Calculated properties

formula	system	theory	remark	result
polar orthorhombic HfO2 with Si substituting for 6.25% of the cations	zero stress, single Hf30Si2O64 SQS, homogeneous polarization switching via Pbcm, O ions crossing the cation planes	DFT (LDA)	not checked against measurements	switching barrier 172.4 meV per formula unit; energy of the reversed state relative to the start, with the dopants left in place 0.2 meV per formula unit; spontaneous polarization (half the charge switched along c) 79.0 μC/cm²
β-Si3N4(0001) (6.0 OH/nm², 6.0 NH/nm²)	ordered monolayer of the silanetriol C12H28O3Si (O-H* + R-Si(OH)3 → O-Si(OH)2R* + H2O, R = dodecyl), molecular coverage 4 nm⁻², 2 per periodic cell	rev-vdW-DF2	the silanes aren't cross-linked	number of gauche bonds in the tails 0 per cell; mean number of bonds to the surface 1 per molecule; mean bond length from the molecule's Si to the surface's O 1.65 Å
amorphous In-Ga-Zn oxide (In:Ga:Zn = 1:1:2)	O atom (of those within 4 Å) whose 1s level changes most at an O vacancy holding one H (charge +1)	r²SCAN ΔSCF	not checked against measurements; a learned potential made the glass; without the cell's charged background, about 0.2 eV higher per unit of positive charge; some sites include a lasting rearrangement of the glass	core-level O 1s binding-energy shift (relative to its element's mean in the defect-free film, mean over 17 sites) 0.22 eV; core-level O 1s binding-energy shift (relative to its element's mean in the defect-free film, lowest of 17 sites) -0.93 eV; core-level O 1s binding-energy shift (relative to its element's mean in the defect-free film, highest of 17 sites) 0.78 eV
AlN(0001), with three F for every four top Al atoms	Al atom (in C2H6Al; bonded to 2 C, and to 2 F of the surface) of reacted AlMe2Cl (split into C2H6Al (on Al and F) and Cl (on Al)), coverage 1.00 per nm²	PBEsol ΔSCF on r²SCAN+rVV10 geometries	its lab check passed, but had no case like this; the slab has an unscreened polarization field; the slab's own field lowers the top's lines by roughly 0.55 eV against the substrate's; other products may be lower	core-level Al 2p3/2 binding-energy shift (relative to the substrate's own line) 1.42 eV